Calculated properties

Task: estimate the PET-OMat-S (machine-learned potential) result for orthorhombic FeTi3 (space group Immm, no. 71).
Answer: formation energy -0.21 eV/atom

Task: estimate the MACE-MPA-0 (machine-learned potential) result for Cr3Mo2WB6 (space group C2).
Answer: formation energy -0.48 eV/atom